First-principles data

AlO3Sb [R-3] by r²SCAN+rVV10 and r²SCAN => strongest infrared line 557 cm-1, strongest infrared line's intensity 1508 km/mol, total infrared intensity 3979 km/mol, highest polar longitudinal frequency 823 cm-1
Ga2GeS [I-42d], p-type carriers by r²SCAN+SOC (remark: The undoped crystal's own electrons and holes change the coefficient by 10 μV/K or more up to 10¹⁸ per cm³ at 900 K, and the second set's often at heavier doping and lower temperature too. Those values hang on the gap, and on giving electrons and holes the same relaxation time. r2SCAN usually makes a gap too narrow. HSE06 gives these bands a gap of 1.54 eV) => Seebeck coefficient at 900 K (doping 1e+18 per cm³) 760 μV/K, Seebeck coefficient at 900 K (doping 1e+19 per cm³) 572 μV/K, Seebeck coefficient at 900 K (doping 1e+20 per cm³) 375 μV/K, Seebeck coefficient at 900 K (doping 1e+21 per cm³) 186 μV/K
B2Ba2ClGdO6 [P21/m] by r2SCAN => rms displacement at 298 K (Ba, a) 0.098 Å, rms displacement at 298 K (Ba, b) 0.102 Å, rms displacement at 298 K (Ba, c) 0.104 Å, rms displacement at 298 K (Gd, a) 0.068 Å, rms displacement at 298 K (Gd, b) 0.069 Å, rms displacement at 298 K (Gd, c) 0.084 Å
AsSe2 [C2] by r2SCAN (remark: signs depend on the cell's orientation) => second-harmonic coefficient (d22) -227 pm/V, second-harmonic coefficient (d16) 42.8 pm/V, second-harmonic coefficient (d14) -9.17 pm/V, second-harmonic coefficient (d23) -5.12 pm/V